Computed values

With MS1, we obtain for Ti2InAl [P4/mmm] an average DOS within approximately ±0.2 eV of the Fermi level of 0.706 states/eV per atom and an average Fermi velocity of 3.496 10⁵ m/s.
Calculations on Hf2TaC2N [I4mm] with DFT (LDA) yield an average DOS within approximately ±0.2 eV of the Fermi level of 0.262 states/eV per atom.
Calculations on anti-NiAs-type NbN (-1.5% [1-100] uniaxial strain) with MN15-L yield an average DOS within approximately ±0.2 eV of the Fermi level of 0.179 states/eV per atom and an average Fermi velocity of 4.688 10⁵ m/s.
Calculations on NiAuIn2 [R3m] with DFT-HSE06 yield an average DOS within approximately ±0.2 eV of the Fermi level of 0.397 states/eV per atom and an average Fermi velocity of 7.597 10⁵ m/s.
Calculations on Li2MgGa [Fm-3m] with DFT-r2SCAN yield an average DOS within approximately ±0.2 eV of the Fermi level of 0.282 states/eV per atom, an average Fermi velocity of 10.01 10⁵ m/s, a direction-averaged ωp of 6.784 eV and a product of resistivity and electron mean free path, averaged over directions of 10.85 10⁻¹⁶ Ω m².
Calculations on CaZrIr2 [P4/mmm] with PBEsol+SOC (remark: doubtful) yield an average DOS within approximately ±0.2 eV of the Fermi level of 0.407 states/eV per atom.
With r2SCAN+SOC, we obtain for ScPtGa [P63/mmc] an average DOS within approximately ±0.2 eV of the Fermi level of 0.374 states/eV per atom.
With revTPSS, we obtain for Mo3WN4 [P-6m2] an average DOS within approximately ±0.2 eV of the Fermi level of 0.511 states/eV per atom.
With DFT-HSE06, we obtain for Y2Cu3In [Cm] an average DOS within approximately ±0.2 eV of the Fermi level of 0.463 states/eV per atom.
Calculations on Zr6ZnAg [Pm-3] with r2SCAN+SOC yield an average DOS within approximately ±0.2 eV of the Fermi level of 1.115 states/eV per atom.
Calculations on TiWAl [I4mm] with AM05 yield an average DOS within approximately ±0.2 eV of the Fermi level of 1.037 states/eV per atom and an average Fermi velocity of 2.335 10⁵ m/s.
Calculations on La2Pt2Mg [Immm] with DFT-PBEsol yield an average DOS within approximately ±0.2 eV of the Fermi level of 0.677 states/eV per atom, an arithmetic mean of the Voigt and Reuss shear moduli of 29.19 GPa, a VRH-averaged elastic modulus E of 78.88 GPa, a Poisson's ratio (Voigt–Reuss–Hill average) of 0.351, an isotropic aggregate VP of 3.573 km s⁻¹ and a shear sound speed (polycrystalline) of 1.712 km s⁻¹.
Calculations on LaAuGa6 [P4/mmm] (at 20 GPa) with r2SCAN+SOC yield an average DOS within approximately ±0.2 eV of the Fermi level of 0.235 states/eV per atom.
Calculations on Hf2ZrN [Cmmm] (-1.2% uniaxial strain along [010]) with DFT-HSE06 yield an average DOS within approximately ±0.2 eV of the Fermi level of 0.312 states/eV per atom, an average Fermi velocity of 5.148 10⁵ m/s, an elastic strain energy of 1.828 meV/atom and a uniaxial stress (tension positive) of -2.761 GPa.
Calculations on RhIr3 [Cmmm] with r2SCAN+SOC yield an average DOS within approximately ±0.2 eV of the Fermi level of 1.010 states/eV per atom and an average Fermi velocity of 5.809 10⁵ m/s.
With DFT-PBEsol, we obtain for Y2AgGe [Amm2] an average DOS within approximately ±0.2 eV of the Fermi level of 0.753 states/eV per atom, an average Fermi velocity of 2.667 10⁵ m/s, an arithmetic mean of the Voigt and Reuss shear moduli of 40.98 GPa, a VRH-averaged elastic modulus E of 104.6 GPa, a direction-averaged ωp of 2.518 eV and a product of resistivity and electron mean free path, averaged over directions of 26.59 10⁻¹⁶ Ω m².